transition-state theory with Eckart tunneling on ωB97M-V//ωB97X-D3(BJ) gives the gas-phase abstraction Ru(CH2CHCHCH2)(PhEt) + Cl → Ru(cyclo[C(CHCH3)CHCHCHCHCH])(CH2CHCHCH2) + HCl (PhEt: ethylbenzene) (remark: not checked against measurements; in ωB97M-V at 300 °C it's limited by collisions, so only an upper bound; overstated, as the saddle lies below the reactants; the pair may be trapped as a complex) a base-10 logarithm of the limiting high-pressure rate constant k_∞ in cm³ molecule⁻¹ s⁻¹ at 100 °C of -9.4, a base-10 logarithm of the limiting high-pressure rate constant k_∞ in cm³ molecule⁻¹ s⁻¹ at 200 °C of -9.4, a base-10 logarithm of the limiting high-pressure rate constant k_∞ in cm³ molecule⁻¹ s⁻¹ at 300 °C of -9.3 and a base-10 logarithm of the limiting high-pressure rate constant k_∞ in cm³ molecule⁻¹ s⁻¹ at 400 °C of -9.3.